- B2O6PbSn (space group No. 148): r2SCAN+rVV10 average electron effective mass 0.54 m0
- cristobalite-type boron arsenate: r2SCAN+rVV10 average electron effective mass 0.65 m0
- Rb2TiF6 (space group P-3m1): r2SCAN+rVV10 average electron effective mass 38.71 m0
- F7InSn (space group No. 4): r2SCAN+rVV10 average electron effective mass 0.45 m0